Calculated properties

ZnInNS [R3m] / r²SCAN+rVV10 / volume per atom: 17.2 Å³ per atom
Nd2MnN2 [I4/mmm, #139] / SCAN / volume per atom: 16.8 Å³ per atom
Co2Ni [I4/mmm, #139] / r2SCAN / volume per atom: 10.7 Å³ per atom
NiRh2Be6 [P-3m1, #164] / r2SCAN / volume per atom: 9.4 Å³ per atom
Sr4Be2GeSi3O14 [Cm, #8] / r2SCAN / volume per atom: 12.7 Å³ per atom
Y3Ga5Si [P-62m, #189] / r2SCAN / volume per atom: 20.4 Å³ per atom
SmCuAsO [P4/nmm, #129] / r²SCAN+rVV10 / volume per atom: 16.6 Å³ per atom
Cs3Cu2NbTe4I2 [I-42m, #121] / r2SCAN / volume per atom: 48.5 Å³ per atom